First-principles data

Task: estimate the r²SCAN with HSE06 band edges result for a film of Ca on CdSe(10-10) (remark: this method failed a lab check: a barrier's change between two contacts on one III–V crystal; this method failed a lab check: a barrier's change between two nitrides or other such compounds on Si or Ge).
Answer: n-type barrier height -0.422 eV and p-type barrier height 1.84 eV

Q: What does r²SCAN+rVV10 with HSE06 band edges give for SrTiO3(100) [Pm-3m] with a FeS2(100) [Pa-3] overlayer?
A: The band offset VBM(FeS2) − VBM(SrTiO3) is 0.0901 eV and the band offset CBM(FeS2) − CBM(SrTiO3) is -1.01 eV.

Task: estimate the r²SCAN+rVV10 result for HoAs(100) [Fm-3m] on BaO(100) [Fm-3m], lattice match 2.
Answer: closest atomic contact across the interface 2.08 Å and interface dipole (ID) 2.10 eV

Task: estimate the r²SCAN+rVV10 result for Cs2TeBr6(111) [Fm-3m] on MgPSe3(0001) [R-3].
Answer: work per unit area to separate the interface into two free surfaces 0.247 J/m², closest atomic contact across the interface 3.85 Å and interface dipole (ID) -0.0962 eV

Task: estimate the r²SCAN+rVV10 result for LuPd(110) [Pm-3m] on Lu2O3(110) [Ia-3].
Answer: closest atomic contact across the interface 2.08 Å and interface dipole (ID) 2.02 eV

Q: What does r²SCAN give for a film of Zr on ZnS(110)?
A: The interface energy E_int is -1.47 J/m².

Q: What does r²SCAN+rVV10 give for a bilayer with MoS2 on top of MoTeS?
A: The E_bind is 17.7 meV Å⁻², the interlayer separation is 3.37 Å and the interfacial dipole shift is -0.0283 eV.

Task: estimate the r²SCAN+rVV10 with HSE06 band edges result for Pd(001)/polar orthorhombic hafnia-type HfO2(110).
Answer: n-type barrier height 3.49 eV

Task: estimate the r²SCAN+rVV10 with HSE06 band edges result for BaTiO3(210) [P4mm] with a BaTe3(100) [P-421m] overlayer, lattice match 2.
Answer: band offset VBM(BaTe3) − VBM(BaTiO3) 1.91 eV and band offset CBM(BaTe3) − CBM(BaTiO3) 0.00382 eV

Q: What does r²SCAN+rVV10 give for Fm-3m PbS(100) on Fd-3m Ge(110), fit 2?
A: The work per unit area to separate the interface into two free surfaces is 0.777 J/m², the closest atomic contact across the interface is 2.30 Å and the interface dipole (ID) is -0.539 eV.

Task: estimate the r²SCAN+rVV10 with HSE06 band edges result for CsPbBr3(010) [Pnma] with a CsPbCl3(110) [Pm-3m] overlayer.
Answer: band offset VBM(CsPbCl3) − VBM(CsPbBr3) 0.206 eV and band offset CBM(CsPbCl3) − CBM(CsPbBr3) 0.0908 eV

Q: What does r²SCAN+rVV10 give for C(0001) [P63/mmc] on BeAl2O4(010) [Pnma] (remark: this method failed a lab check: work of separation)?
A: The work per unit area to separate the interface into two free surfaces is 0.329 J/m².

Task: estimate the r²SCAN+rVV10 result for MgPd(100) [Pm-3m] on RhSi(100) [P213].
Answer: work per unit area to separate the interface into two free surfaces 2.96 J/m², closest atomic contact across the interface 2.27 Å and contact potential difference Φ(MgPd) − Φ(RhSi) 0.00254 eV

Q: What does r²SCAN+rVV10 give for C(0001) [P63/mmc] on GeF2(011) [P212121]?
A: The closest atomic contact across the interface is 3.10 Å and the interface dipole (ID) is -0.200 eV.

Task: estimate the r²SCAN+rVV10 result for Ru(0001) on HfSiO4(100) (zircon structure).
Answer: interface spacing 1.96 Å

Task: estimate the r²SCAN+rVV10 result for Ni2Si(100) [Pnma] on W5Si3(110) [I4/mcm].
Answer: work per unit area to separate the interface into two free surfaces 4.71 J/m², closest atomic contact across the interface 2.16 Å and contact potential difference Φ(Ni2Si) − Φ(W5Si3) -0.0131 eV

Q: What does r²SCAN+rVV10 give for Ag(111) [Fm-3m] on MoTe2(0001) [P63/mmc] (remark: this method failed a lab check: work of separation)?
A: The work per unit area to separate the interface into two free surfaces is 0.834 J/m².

Task: estimate the r²SCAN+rVV10 with HSE06 band edges result for CdCl2(0001) [R-3m] with a Bi2OS2(001) [P4/nmm] overlayer.
Answer: band offset VBM(Bi2OS2) − VBM(CdCl2) 3.34 eV and band offset CBM(Bi2OS2) − CBM(CdCl2) -0.580 eV

Task: estimate the r²SCAN+rVV10 result for Sc(0001)/NaF(110) (remark: this method failed a lab check: a work of adhesion's change between two substrates).
Answer: reversible work per unit area to separate the interface into two free surfaces 0.930 J/m², metal–substrate work of adhesion Wa (not exceeding 2σ_metal) 0.932 J/m² and θc 112 °

Q: What does r²SCAN+rVV10 give for Pt(001)/SrO-ended SrTiO3(001)?
A: The interface spacing is 2.43 Å.

Q: What does r²SCAN+rVV10 give for PtSi(011) [Pnma] on TaVO5(100) [Pnma] (remark: this method failed a lab check: work of separation)?
A: The work per unit area to separate the interface into two free surfaces is 0.936 J/m².

Q: What does r²SCAN+rVV10 with HSE06 band edges give for SnO2(100) [P42/mnm] with a BaCl2(001) [Pnma] overlayer, lattice match 2?
A: The band offset VBM(BaCl2) − VBM(SnO2) is 0.558 eV and the band offset CBM(BaCl2) − CBM(SnO2) is 3.96 eV.

Task: estimate the r²SCAN+rVV10 result for CoSi2(110) [Fm-3m] on LuTaO4(010) [P2/c].
Answer: closest atomic contact across the interface 1.78 Å and interface dipole (ID) 1.09 eV

Q: What does r²SCAN+rVV10 with HSE06 band edges give for CuInO2(01-12) [R-3m] with a CdBr2(0001) [P63mc] [4H polytype] overlayer?
A: The band offset VBM(CdBr2) − VBM(CuInO2) is -2.57 eV and the band offset CBM(CdBr2) − CBM(CuInO2) is -0.372 eV.

Q: What does r²SCAN+rVV10 give for P-3m1 Sc2C(0001) on C2/m Al2O3(100)?
A: The closest atomic contact across the interface is 2.27 Å and the interface dipole (ID) is 1.71 eV.

Q: What does HSE06 with spin-orbit coupling where it matters, averaged at 300 K, over all directions give for orthorhombic ZnSiN2 in No. 33?
A: The average hole effective mass (HSE06) is 1.30 m₀.

Task: estimate the r²SCAN+rVV10 result for AgScSe2(10-10) [P-3m1] on PbTi3O7(001) [P21/m].
Answer: work per unit area to separate the interface into two free surfaces 1.31 J/m², closest atomic contact across the interface 1.99 Å and interface dipole (ID) 1.70 eV

Q: What does r²SCAN+rVV10 with HSE06 band edges give for Ca4Sb2O(001) [I4/mmm] with a KO(010) [Cmce] overlayer?
A: The band offset VBM(KO) − VBM(Ca4Sb2O) is -2.04 eV and the band offset CBM(KO) − CBM(Ca4Sb2O) is 0.834 eV.

Q: What does r²SCAN+rVV10 with HSE06 band edges give for PtS(101) [P42/mmc] with a Bi4Si3O12(100) [I-43d] overlayer?
A: The band offset VBM(Bi4Si3O12) − VBM(PtS) is -2.17 eV and the band offset CBM(Bi4Si3O12) − CBM(PtS) is 1.10 eV.

Task: estimate the r²SCAN+rVV10 result for YCu5(0001) [P6/mmm] on Cr2AlC(0001) [P63/mmc].
Answer: work per unit area to separate the interface into two free surfaces 4.42 J/m², closest atomic contact across the interface 2.50 Å and contact potential difference Φ(YCu5) − Φ(Cr2AlC) -0.0973 eV

Task: estimate the r²SCAN+rVV10 result for Mg(10-11) [P63/mmc] on RbTmS2(10-14) [R-3m].
Answer: closest atomic contact across the interface 2.51 Å and interface dipole (ID) 1.48 eV

Q: What does r²SCAN+rVV10 give for NiAs(10-10) [P63/mmc] on ZrN(100) [Fm-3m]?
A: The work per unit area to separate the interface into two free surfaces is 1.72 J/m², the closest atomic contact across the interface is 2.69 Å and the contact potential difference Φ(NiAs) − Φ(ZrN) is 2.89 eV.